DFT results

r2SCAN predicts that Sc$_{3}$Mg [P6$_{3}$/mmc, hexagonal] has a formation energy of 0.01 eV per atom.